DFT results

Within r2SCAN+rVV10, Ga$_3$In$_2$As$_3$S$_3$ [No. 25] is found to have a bulk modulus (K) of 45.3 GPa.